| formula | space group | functional | minimum Re–neighbor distance d_min [angstrom] |
|---|---|---|---|
| VRe | P21/m | DFT (r2SCAN) | 2.562 |